Computed values

When monoclinic ZrTeSe [P21/m, monoclinic] (temperature: 300) is calculated with r2SCAN+rVV10, the four-phonon (4ph) share of scattering among the phonons responsible for heat transport at room temperature from the Peierls–Boltzmann equation in r2SCAN is 6.0 % and the Λ at κ_cum/κL = 0.5 (r2SCAN phonon BTE, 300 K) is 44.7 nm.
When monoclinic InAsTe3 [P21/m, monoclinic] is calculated with r2SCAN+rVV10, the four-phonon (4ph) share of scattering among the phonons responsible for heat transport at room temperature from the Peierls–Boltzmann equation in r2SCAN is 6.6 %.
We ran r2SCAN+rVV10 on tetragonal Y5Te4I [I4/m, tetragonal] (temperature: 300) and found that its four-phonon (4ph) share of scattering among the phonons responsible for heat transport at room temperature from the Peierls–Boltzmann equation in r2SCAN is 19.3 % and its Λ at κ_cum/κL = 0.5 (r2SCAN phonon BTE, 300 K) is 4.9 nm.
We ran r2SCAN+D4 on orthorhombic Si2Te [Cmcm, orthorhombic] and found that its four-phonon (4ph) share of scattering among the phonons responsible for heat transport at room temperature from the Peierls–Boltzmann equation in r2SCAN is 9.9 % and its Λ at κ_cum/κL = 0.5 (r2SCAN phonon BTE, 300 K) is 39.7 nm.
When NiVO4 [C2/c] (temperature: 300) is calculated with r2SCAN meta-GGA, the four-phonon (4ph) share of scattering among the phonons responsible for heat transport at room temperature from the Peierls–Boltzmann equation in r2SCAN is 3.3 % and the Λ at κ_cum/κL = 0.5 (r2SCAN phonon BTE, 300 K) is 37.0 nm.
When Sr3Ag2O5 [I-4m2] (temperature: 300) is calculated with r2SCAN meta-GGA, the four-phonon (4ph) share of scattering among the phonons responsible for heat transport at room temperature from the Peierls–Boltzmann equation in r2SCAN is 14.3 % and the Λ at κ_cum/κL = 0.5 (r2SCAN phonon BTE, 300 K) is 5.4 nm.
When Sc4GeTe4 [P41] (temperature: 300) is calculated with r2SCAN+rVV10, the four-phonon (4ph) share of scattering among the phonons responsible for heat transport at room temperature from the Peierls–Boltzmann equation in r2SCAN is 3.4 % and the Λ at κ_cum/κL = 0.5 (r2SCAN phonon BTE, 300 K) is 92.1 nm.
We ran r2SCAN meta-GGA on tetragonal SnVO4 [I41md, tetragonal] (temperature: 300) and found that its four-phonon (4ph) share of scattering among the phonons responsible for heat transport at room temperature from the Peierls–Boltzmann equation in r2SCAN is 27.6 % and its Λ at κ_cum/κL = 0.5 (r2SCAN phonon BTE, 300 K) is 3.1 nm.